## La₇Mg in #225, neutral Mg monovacancy (V_Mg), Mg-rich limit, 32-atom supercell
WC results
remark: doubtful: it includes the strain energy of another functional's geometry
defect formation enthalpy ΔHf: 2.10 eV